First-principles data

Calculations on Nb diffusion along the Σ17 (530)[001] symmetric tilt grain boundary in bcc Mo with PBEsol (remark: the same calculation in r2SCAN missed its lab check) yield an Em of the substitutional Nb–Mo vacancy pair along [001] of 2.06 eV, an Em of the substitutional Nb–Mo vacancy pair along [3-50] of 2.06 eV and an Em^[001] (Nb interstitial/interstitialcy) of 1.45 eV.